DFT results

r²SCAN+rVV10 predicts that an N atom (bonded to 2 C and Ta; one of 3 alike) of intact adsorbed Ta(NtBu)(NEt2)3 on amorphous Al2O3 bearing 7.2 OH groups per square nanometer (coverage 0.45 per nm²) (remark: one small patch, and a learned potential made the glass; the surface is metastable, as it has a lower form; at best metastable, as a reacted form is lower) has a d(N–C) of 1.46 angstrom, a d(N–Ta) of 2.01 angstrom and a Δz above the uppermost heavy atom of the adsorbate-free surface of 4.1 angstrom.